First-principles data

With DFT-r2SCAN, we obtain for Ni<sub>4</sub>Pd<sub>3</sub>Mn in Immm, No. 71 a formation energy from the elements of -0.13 eV/atom.
Calculations on In<sub>2</sub>SiO in I-42d, No. 122 with DFT-r2SCAN yield a mean atomic volume of 21.3 Å³/atom.
With DFT-r2SCAN, we obtain for Li<sub>6</sub>PO<sub>5</sub>I in F-43m, No. 216 (+2% biaxial strain in the (001) plane) (remark: doubtful) a harmonic average of the effective mass of holes over crystal directions of 3.328 m0.
Calculations on ordered AlP<sub>0.2</sub>As<sub>0.4</sub>Sb<sub>0.4</sub> in I-4m2, No. 119 with rSCAN yield a harmonic average of the effective mass of holes over crystal directions of 0.248 m0.
With EAM (force field), we obtain for Mo<sub>5</sub>Ti<sub>3</sub> in P4/mmm, No. 123 (+2.4% biaxial strain in the (110) plane, other dimensions held) a strain energy E<sub>s</sub> of 23.80 meV atom⁻¹ and a mean biaxial stress (tension positive) of 9.220 GPa.
With PET-OMAD-S (machine-learned potential), we obtain for VLiSe<sub>2</sub> in R3m, No. 160 (+0.75% biaxial strain in the (0001) plane) a mean atomic volume of 16.5 Å³/atom.
With DFT-HSE06, we obtain for In<sub>2</sub>Ag<sub>2</sub>MgSr in P-3m1, No. 164 a lowest zone-centre optic mode frequency (negative when imaginary) of 47.11 cm⁻¹.
Calculations on C9H7N5 in P-1 (at 4.5 GPa) with r2SCAN+D3(BJ)-ATM (remark: doubtful) yield a harmonic average of the effective mass of holes over crystal directions of 2.687 m0.
With PBEsol+DMFT, we obtain for Mn<sub>4</sub>WCr<sub>3</sub>Mo<sub>4</sub>Si<sub>4</sub> in P-43m, No. 215 a largest long-lived d-shell local moment in the paramagnetic state of 0.672 Bohr magnetons, a largest instantaneous d-shell moment m<sub>inst</sub> of 2.050 Bohr magnetons and a quasiparticle mass enhancement factor m*/m<sub>b</sub> of 1.485.
With rev-vdW-DF2, we obtain for Sn<sub>3</sub>S<sub>2</sub>Se<sub>4</sub> in P-3m1, No. 164 (P-3m1 order with 33% unlike pairs) a formation energy from the elements of -0.39 eV/atom.
With DFT (LDA), we obtain for Pt<sub>2</sub>Ta in Fd-3m, No. 227 (on the lattice of TaCo2) a DOS within ~0.2 eV of E<sub>F</sub> of 0.698 states/eV per atom.
With r2SCAN+D3(BJ)-ATM, we obtain for YGe<sub>3</sub> in Cmcm, No. 63 (at 6 GPa) a mean atomic volume of 19.2 Å³/atom.